orthorhombic Cd<sub>3</sub>Hg<sub>2</sub>Se<sub>5</sub> (Imm2, No. 44), substitutional Cl impurity at the Se site (site 1 of 3), x_Cl = 10%; hybrid DFT (HSE06); calculated widest DOS gap near the Fermi level E<sub>F</sub>: 0.675 eV; calculated electronic gap between occupied and empty levels: 0.000 eV
monoclinic molybdenum dichloride dioxide (Cc, No. 9); rVV10; calculated widest DOS gap near the Fermi level E<sub>F</sub>: 1.879 eV; calculated electronic gap between occupied and empty levels: 1.879 eV
GaAl3BAs5 (R3m), Zn substituting for Ga, 1 in 4; DD-RSH-CAM; calculated widest DOS gap near the Fermi level E<sub>F</sub>: 0.359 eV; calculated electronic gap between occupied and empty levels: 0.000 eV
Ga4PAsSb2 (I-4); DD-RSH-CAM; calculated widest DOS gap near the Fermi level E<sub>F</sub>: 1.259 eV; calculated electronic gap between occupied and empty levels: 1.259 eV
germanium; r²SCAN0; calculated widest DOS gap near the Fermi level E<sub>F</sub>: 1.889 eV; calculated electronic gap between occupied and empty levels: 1.889 eV
hexagonal Bi<sub>2</sub>Si<sub>3</sub>O<sub>9</sub> (P6<sub>3</sub>/m, No. 176), substitutional Sb impurity at the Bi site, 1 in every 4 substituted; RS-DDH; calculated widest DOS gap near the Fermi level E<sub>F</sub>: 6.360 eV; calculated electronic gap between occupied and empty levels: 6.360 eV
Mn2RuC6N6 (P-31m); r²SCAN+rVV10; calculated widest DOS gap near the Fermi level E<sub>F</sub>: 3.178 eV; calculated electronic gap between occupied and empty levels: 3.178 eV
monoclinic LiMgFeO<sub>3</sub> (C2, No. 5), neutral Li vacancy, supercell of 36 atoms; mBEEF; calculated widest DOS gap near the Fermi level E<sub>F</sub>: 0.862 eV; calculated electronic gap between occupied and empty levels: 0.000 eV